Calculated properties

[r²SCAN] rhombohedral Mg-Ag-Ga compound MgAg8Ga6 (R-3): mean Bader basin volume (Mg) = 8.3 Å³, mean Bader basin volume (Ag) = 20.2 Å³, mean Bader basin volume (Ga) = 17.6 Å³
[r²SCAN] orthorhombic strontium gold gallium silicide (Sr2Au3Ga4Si2) (Cmmm): mean Bader basin volume (Sr) = 18.6 Å³, mean Bader basin volume (Au) = 26.3 Å³, mean Bader basin volume (Ga) = 16.5 Å³, mean Bader basin volume (Si) = 24.4 Å³
[r²SCAN+rVV10] monoclinic potassium scandium indium telluride (K3Sc2InTe6) (C2/m): mean Bader basin volume (K) = 22.3 Å³, mean Bader basin volume (Sc) = 12.1 Å³, mean Bader basin volume (In) = 19.5 Å³, mean Bader basin volume (Te) = 46.7 Å³
[r²SCAN+U] CaNi2O4 (P2/c): mean Bader basin volume (Ca) = 12.4 Å³, mean Bader basin volume (Ni) = 7.5 Å³, mean Bader basin volume (O) = 12.7 Å³
[r²SCAN] hexagonal Sr-Pd-In compound Sr2Pd3In6 (P-62m): mean Bader basin volume (Sr) = 20.4 Å³, mean Bader basin volume (Pd) = 26.9 Å³, mean Bader basin volume (In) = 25.4 Å³
[r²SCAN+rVV10] triclinic C8H22CeCl3O3 (P-1): mean Bader basin volume (Ce) = 18.5 Å³, mean Bader basin volume (H) = 6.3 Å³, mean Bader basin volume (C) = 8.8 Å³, mean Bader basin volume (O) = 15.2 Å³, mean Bader basin volume (Cl) = 30.4 Å³
[r²SCAN+rVV10] monoclinic cesium cerium chloride (CsCeCl5) (C2/c): mean Bader basin volume (Cs) = 38.6 Å³, mean Bader basin volume (Ce) = 17.8 Å³, mean Bader basin volume (Cl) = 33.2 Å³
[r²SCAN] orthorhombic holmium iridium germanide (HoIrGe2) (Immm): mean Bader basin volume (Ho) = 15.9 Å³, mean Bader basin volume (Ir) = 22.7 Å³, mean Bader basin volume (Ge) = 18.1 Å³